First-principles data

1. Fe3AuZn2 (space group P-3m1, No. 164): LDA DOS near EF (about ±0.2 eV) 0.680 states/eV per atom, spin polarisation near the Fermi level -40.87 %, maximum spin magnetic moment on a single atom 2.324 μ_B